Calculated properties

Ni2RuY3 [P4/mmm, #123]; r²SCAN; volume 19.3 Å³/atom